At the hybrid DFT (HSE06) level, self-trapped holes (peroxide, charge state +2) in amorphous In-Ga-O (In:Ga = 1:1) (on atoms within a few Å of an O site at the VBM, initially bonded to Ga (1.91 Å), In (2.04 Å) and In (2.13 Å), E<sub>F</sub> at the CBM, relative to the pristine film) (remark: a learned potential made the glass; not checked against measurements, and a related check on crystals missed; one site in one model) shows a defect formation energy, q = +2 of 3.88 eV.

At the RPBE//rev-vdW-DF2 level, RuCl2(CO)2(ads) on O-precovered Ru(0001) with an O areal density of 9.8 × 10^14 cm⁻² (slab area 1.02 × 10⁻¹⁴ cm² per cell) (remark: the same calculation in rev-vdW-DF2 missed its lab check on clean surfaces) shows a formation energy w.r.t. Ru(s) + CH<sub>4</sub>(g) + H<sub>2</sub>O(g) + HCl(g) + H<sub>2</sub>(g) of 4.22 eV and an adsorption energy penalty vs. the clean surface (positive = weaker binding) of 2.54 eV.

At the r2SCAN+rVV10//rev-vdW-DF2 level, CCH<sub>2</sub>CH<sub>2</sub>CCCHCHC adsorbed on O-precovered Ir(111) with 5.8 O atoms per nm² (supercell area of 1.03 nm²) (remark: the same calculation in rev-vdW-DF2 missed its lab check on clean surfaces; the layer rearranges into a higher form than its reference, and a lower one may exist) shows a formation energy (reference species: CH<sub>4</sub>(g), H<sub>2</sub>(g)) of 9.12 eV and an adsorption energy penalty vs. the clean surface (positive = weaker binding) of 1.62 eV.

According to DFT (r2SCAN), chlorine substituting for oxygen in amorphous indium gallium zinc oxide (In:Ga:Zn = 2:1:1) (host O site with Ga/Zn/In/Zn neighbours originally at 1.87/2.00/2.06/2.09 Å, E<sub>F</sub> at CB minimum, w.r.t. ½Cl<sub>2</sub> and ½O<sub>2</sub>) (remark: a learned potential made the glass; not checked against measurements; one site in one model; may include the glass's own relaxation) has a defect formation energy, q = +1 of 2.17 eV.

At the HISS level, the self-trapped-hole peroxide state (q = +2) in low-density amorphous InGaZnO<sub>4</sub> (ρ = 5.24 g/cm³) (in a few-Å radius around a VBM O site, initial first shell: 3 In at 2.06, 2.08, 2.09 Å, ε<sub>F</sub> at the CBM, w.r.t. the pristine host film) (remark: a learned potential made the glass; not checked against measurements, and a related check on crystals missed; one site in one model; includes a lasting rearrangement of the glass) shows a defect formation energy, q = +2 of 4.21 eV.

At the optB88-vdW//rev-vdW-DF2 level, adsorbed MoO(CH<sub>3</sub>)F<sub>3</sub> on Mo(110) (remark: the same calculation in rev-vdW-DF2 missed its lab check; some starts fell apart, so it may be short-lived) shows a formation energy w.r.t. Mo(s) + CH<sub>4</sub>(g) + HF(g) + H<sub>2</sub>O(g) + H<sub>2</sub>(g) of -4.08 eV.

At the HSE06 (relaxed in HSE06) level, fluorine substituting for oxygen in amorphous In<sub>2</sub>O<sub>3</sub> (O site, d(In–O) = 2.04, 2.05, 2.10 Å in the defect-free cell, E<sub>F</sub> = E<sub>CBM</sub>, chemical potentials from ½F<sub>2</sub> and ½O<sub>2</sub>) (remark: a learned potential made the glass; not checked against measurements; one site in one model; may include the glass's own relaxation; the ion has left its site, so it's more like an interstitial near a neutral vacancy) shows a defect formation energy, q = -1 of -0.16 eV.

At the optB88-vdW//rev-vdW-DF2 level, SiFI2 on MnP-type RhSi(011), Si-terminated, in the b < a < c axis setting (remark: the same calculation in rev-vdW-DF2 missed its lab check; some starts fell apart, so it may be short-lived) shows a formation energy referenced to gas-phase HF, SiH<sub>4</sub>, HI and H<sub>2</sub> of -4.31 eV.

At the HISS level, O vacancy in the vicinity of the a-InGa<sub>3</sub>Zn<sub>2</sub>O<sub>8</sub>/a-Al<sub>2</sub>O<sub>3</sub> interface (1.9 Å from interface 2 in a-Al<sub>2</sub>O<sub>3</sub>, coordinated by 2 Al, E<sub>F</sub> at the a-InGa<sub>3</sub>Zn<sub>2</sub>O<sub>8</sub> VBM, chemical potential referenced to O<sub>2</sub> molecules) (remark: one site in one model; not converged with the cell's size; not checked against measurements) shows a formation energy (q = 0) of 6.05 eV.

According to rev-vdW-DF2, SiCH3 adsorbed on Co/Si-terminated CoSi2(110) (remark: this method missed its lab check) has an E<sub>form</sub> (ref. CH<sub>4</sub>(g), SiH<sub>4</sub>(g), H<sub>2</sub>(g)) of -0.70 eV.

According to hybrid DFT (HSE06), an O vacancy near the interface of amorphous HfO2 on amorphous InGaZnO4 (5.7 Å into the amorphous HfO2 from interface 1, at a site bonded to 3 Hf, Fermi level at the VBM of amorphous InGaZnO4, against O2 molecules) (remark: one site in one model; a lower structure may be missing; not checked against measurements) has a formation energy (q = +2) of -3.48 eV.

According to DD-PBE0, one added water molecule (whole or as two hydroxyls) in amorphous In-Ga oxide (In:Ga = 3:1) (mean over sites beside voids, Fermi level at the conduction band minimum, against water vapour) (remark: a learned potential made the glass; not checked against measurements, and a related check on crystals missed; without dispersion) has a formation energy (charge 0, as two hydroxyls) of -0.85 eV and a formation energy (charge 0, as a whole molecule) of -0.21 eV.